free-standing 2H-WSe2 monolayer with an adsorbed Al atom / rev-vdW-DF2 (remark: not checked against measurements) / binding energy of the free neutral atom to the sheet (positive if bound) 1.10 eV
copper interstitial embedded in the layer of an unsupported 2H-MoTe2 monolayer / rev-vdW-DF2 (remark: not checked against measurements) / binding energy of the free neutral atom to the sheet (positive if bound) 1.62 eV
O adatom on freestanding monolayer 2H-MoS2 under 2% biaxial tensile strain / r2SCAN+rVV10 (remark: not checked against measurements) / binding energy of the free neutral atom to the sheet (positive if bound) 3.44 eV
free-standing 2H-WS2 monolayer with an adsorbed W atom / HSE06 (remark: the same atoms are lower as another defect; not checked against measurements) / binding energy of the free neutral atom to the sheet (positive if bound) 0.95 eV
Na adatom on a freestanding 1T-phase PtSe2 monolayer / r2SCAN+rVV10 (remark: depends on the cell's size; not checked against measurements) / binding energy of the free neutral atom to the sheet (positive if bound) 1.80 eV
selenium adatom on a single layer of InSe in vacuum, with no substrate / rev-vdW-DF2 (remark: the same atoms are lower as another defect; not checked against measurements) / binding energy of the free neutral atom to the sheet (positive if bound) 1.58 eV
Hf_i (intralayer) in free-standing monolayer 1T-HfSe2 / HSE06 (remark: depends on the cell's size; the same atoms are lower as another defect; not checked against measurements) / binding energy of the free neutral atom to the sheet (positive if bound) 3.83 eV
an adatom of Cr on free-standing monolayer 2H-MoSe2 / rev-vdW-DF2 (remark: not checked against measurements) / binding energy of the free neutral atom to the sheet (positive if bound) 1.15 eV
C adatom on a freestanding 1T-phase SnS2 monolayer / HSE06 (remark: the same atoms are lower as another defect; not checked against measurements) / binding energy of the free neutral atom to the sheet (positive if bound) 3.11 eV
Ti adatom on a freestanding h-BN monolayer / r2SCAN+rVV10 (remark: not checked against measurements) / binding energy of the free neutral atom to the sheet (positive if bound) 0.84 eV
Ni adatom on a freestanding 1T-phase SnSe2 monolayer / rev-vdW-DF2 (remark: not checked against measurements) / binding energy of the free neutral atom to the sheet (positive if bound) 4.80 eV
hydrogen adatom on a single layer of GaS in vacuum, with no substrate / rev-vdW-DF2 (remark: the same atoms are lower as another defect; not checked against measurements) / binding energy of the free neutral atom to the sheet (positive if bound) 0.65 eV
oxygen adatom on a single layer of TiS3 in vacuum, with no substrate / r2SCAN+rVV10 (remark: the same atoms are lower as another defect; not checked against measurements) / binding energy of the free neutral atom to the sheet (positive if bound) 3.24 eV
interstitial Se inside the layer in free-standing monolayer MoSSe (Janus 2H) / rev-vdW-DF2 (remark: the same atoms are lower as another defect; not checked against measurements) / binding energy of the free neutral atom to the sheet (positive if bound) -3.13 eV
an adatom of Cl on free-standing monolayer GaSe / rev-vdW-DF2 (remark: not checked against measurements) / binding energy of the free neutral atom to the sheet (positive if bound) 1.27 eV
Cl adatom on free-standing monolayer phosphorene / HSE06 (remark: not checked against measurements) / binding energy of the free neutral atom to the sheet (positive if bound) 1.35 eV